First-principles data

polar orthorhombic (Pca21) Hf0.5Zr0.5O2 with Ti on 12.5% of the cation sites, (111) film at 0% biaxial strain, one quasi-random Hf14Zr14Ti4O64 cell, uniform polarization reversal through the tetragonal structure by r²SCAN (remark: not checked against measurements; the tetragonal structure is distorted) => energy of the switched state relative to the initial state, with the dopant sites unchanged 4.9 meV per formula unit, half of the polarisation reversal 2P_s along the c-axis 49.1 μC/cm²